According to GFN1-xTB (tight binding), a neutral vacant Ge site (Va(Ge)) (site 3 of 3) in SiGe3 (space group P-6m2) (32-atom supercell) has a calculated highest occupied to lowest unoccupied eigenvalue gap of 0.000 eV.
At the PBE0@PBE level, N substituting for O in ice VIII (H2O) (space group I41/amd) (25% N) shows a calculated highest occupied to lowest unoccupied eigenvalue gap of 4.657 eV, a net spin magnetic moment per cell of 1 Bohr magnetons and a largest local magnetic moment (spin contribution) of 0.315 Bohr magnetons.